H-terminated Ge(110) (apart from the reaction site), those unreacted Ge-H bonds that were held in place (9 per cell) around the step PH3(g) → PH2* + H* (at two bonded surface atoms (bare Ge and bare Ge)), 1.4 nm² supercell / finite-field PBEsol (remark: not checked against measurements; another conformer than in r2SCAN+rVV10; the product may have lower forms; each bond is taken as a local mode) / total integrated IR intensity of their stretching bands after the step (out-of-plane polarization): 117 km/mol
SiO2(101) (α-cristobalite) terminated by 2.4 OH and 2.4 trimethylsilyloxy groups per nm², those unreacted C-H bonds that were held in place (27 per cell) around the step O-H* + HfCl4 → O-HfCl3* + HCl, 1.6 nm² supercell / finite-field PBEsol (remark: not checked against measurements; one of several forms of this termination; each bond is taken as a local mode) / integrated molar absorption coefficient summed over their IR stretching bands (before the step, field normal to the surface): 20 km/mol